DFT results

LAK on r2SCAN geometries run on low-density amorphous structure of InGaZnO4 at 5.53 grams per cubic centimetre, H atom (neighbours Zn at 1.63 Å (which has 3 O), In at 1.89 Å (4 O); nearest O at 2.73 and 2.77 Å) at an O vacancy holding two H (charge 0; as two H on metals; the missing O was bonded to 1 In, 1 Ga and 1 Zn; nearest metals Zn at 2.6 Å, In at 2.6 Å, Ga at 2.7 Å, Zn at 2.9 Å and Zn at 3.2 Å) (remark: such values missed their lab check, which had only other elements; a learned potential made the glass) finished: electric quadrupole coupling constant C_Q of the ²H nucleus = 0.085 MHz, asymmetry ηQ of the quadrupole coupling tensor = 0.12